Computed values

formula & symmetry & case & functional & computed direct band gap [eV] \\
\hline
NbVO5 & P4/nmm, #129 & pressure: 9 GPa & HSE06 & 3.185 \\